Task: estimate the r2SCAN with HSE06 band edges result for N incorporated on the S sublattice in Y₂OS₂ (P2₁/c, monoclinic) (on the 4e position, fractional coordinates 0.42, 0.22, 0.47).
Answer: zero-phonon energy for electron capture at a centre of charge 0 2.42 eV, Franck-Condon shift dFC for capture of an electron by a center of charge 0 1.04 eV, mean phonon energy of the q → q − 1 electron-capture transition with q = 0 28 meV, lower limit of the Huang-Rhys parameter for electron capture at q = 0 36.9, classical energy barrier to non-radiative electron capture by the defect in charge state 0 0.46 eV and luminescence peak if a centre of charge 0 captures an electron radiatively 1.38 eV

Q: What does r2SCAN+rVV10 give for the (001) surface of Nd₂Te₃ (dineodymium tritelluride) (Pnma, orthorhombic) (top layer a half layer of Nd, then Te)?
A: The E_surf is 0.74 J/m2.